[phonons alone in r²SCAN, at 300 K] cadmium titanium nitride CdTi4N3 (space group P6_3/mmc, #194): electron mean free path λ at 300 K (r2SCAN) = 3.6 nm
[phonons alone in r²SCAN, at 300 K] intermetallic ScRh7 (space group Fm-3m, #225): electron mean free path λ at 300 K (r2SCAN) = 7.5 nm
[phonons alone in r²SCAN, at 300 K] tetragonal Ta5Si3: electron mean free path λ at 300 K (r2SCAN) = 4.5 nm
[phonons alone in r²SCAN, at 300 K] Th2Ir4Ga3 (space group Cmce): electron mean free path λ at 300 K (r2SCAN) = 3.7 nm